Calculations on Al$_{5}$Cu$_{2}$Ni$_{2}$Rh in No. 99 with r²SCAN yield a computed band gap of 0.00 eV. Calculations on BiBaPO$_{6}$ in No. 149 with HSE yield a formation energy of -1.84 eV/atom. With r2SCAN+D3(BJ), we obtain for InSeBr in P21/m a hole mass (harmonic mean over directions) of 1.071 m_e and an energy relative to the P63mc structure of 9.43 meV/atom. Calculations on Sn$_{6}$CuAu$_{3}$Ni$_{2}$ in No. 162 (ordered P$\bar{3}$1m structure with 33% unlike-atom pairs) with MACE-MPA-0 (machine-learned potential) yield a volume of 20.7 Å³/atom. With HLE16, we obtain for Pd$_{2}$Ba$_{2}$SeS$_{3}$ in No. 2 (remark: doubtful) a hole mass (harmonic mean over directions) of 2.207 m_e. Calculations on Zr4V5 in I4/mmm with PET-OMat-S (machine-learned potential) yield an elastic constant C44 of 11.60 GPa, a Poisson's ratio (Hill average) of 0.434, a longitudinal speed of sound in a polycrystal of 4.400 km/s, a transverse speed of sound in a polycrystal of 1.499 km/s and an elastic Debye temperature of 194.8 K. With r²SCAN, we obtain for SnIn$_{2}$S in No. 122 a volume of 31.1 Å³/atom. With GGA-PBEsol, we obtain for Cr$_{4}$WMn in No. 51 a computed band gap of 0.00 eV. Calculations on KH in Fm-3m with GW (G0W0 from PBE) yield a computed band gap of 5.95 eV. Calculations on MoW$_{9}$Ta$_{2}$ in No. 164 (biaxial ε$_{∥}$ = +1.6%, (11$\bar{2}$0) plane) with PET-OMAD-S (machine-learned potential) yield a volume of 16.2 Å³/atom. With r²SCAN, we obtain for Cd4ZnS5 in I-4m2 (-1.6% biaxial strain in the (001) plane) a strain normal to the (001) plane of 2.208 %. With GGA-PBEsol, we obtain for ZrGdSb in No. 139 (under 4 GPa) a volume of 23.8 Å³/atom. Calculations on Ga$_{2}$AlCu$_{4}$BS$_{8}$ in No. 5 (biaxial ε$_{∥}$ = -1.5%, (001) plane) with r²SCAN (remark: doubtful: two programs disagree under PBEsol) yield an energy relative to the unstrained cell of 4.568 meV/atom. With GGA-PBEsol, we obtain for IrAlCo$_{4}$Ti$_{2}$ in No. 123 a volume of 12.0 Å³/atom. With GGA-PBEsol, we obtain for In4N2AsSb in P-4m2 a volume of 22.4 Å³/atom. With r²SCAN, we obtain for GaAgO$_{2}$ in No. 33 (biaxial ε$_{∥}$ = +1%, (100) plane) an onset of strong absorption (10 per μm) of 3.218 eV, a reflectance at 589 nm of 13.28 %, a refractive index at 589 nm of 2.110, an extinction coefficient at 589 nm of 0.247, a refractive index at 193 nm of 1.930 and an extinction coefficient at 193 nm of 0.719.